- gaseous Ti(OMe)4(OMe2), name: (dimethyl ether)tetramethoxotitanium: binary-encounter-Bethe (BEB) theory on G0W0 levels//ωB97X-D3(BJ) (remark: not checked against measurements) total electron-impact ionization cross section at 70 eV 32.2 Å², total electron-impact ionization cross section at 100 eV 32.0 Å², total electron-impact ionization cross section at 200 eV 26.2 Å², total electron-impact ionization cross section at 500 eV 15.8 Å², total electron-impact ionization cross section at 1000 eV 9.68 Å²
- gaseous RhCl5: PW6B95-D3(BJ)//ωB97X-D3(BJ) (remark: the singlet is spin-contaminated, so the true gap may be twice this) E$_{S}$ − E$_{T}$ 5.1 kJ mol⁻¹
- alpha-Al2O3 in R-3c, C on Al's site next to a vacancy of Al, charge +3, C3 symmetry, local vibrational mode: the 2nd highest of 2, mostly of atoms other than the defect's C: HSE06 at r²SCAN's lattice (remark: its lab check passed, but had no case like this; the ground state's spin is unsure) harmonic frequency ω 1120 cm-1
- Sr-Ta co-doped m-HfO$_{2}$ (P21/c), 6.25 cat% Sr and 12.5 cat% Ta, cell and ions relaxed to zero stress, single Hf$_{26}$Ta$_{4}$Sr$_{2}$O$_{64}$ SQS cell: r²SCAN+rVV10 (remark: not checked against measurements) bulk modulus (Voigt–Reuss–Hill average) 176 GPa, Hill average of the shear modulus, μ$_{H}$ 97 GPa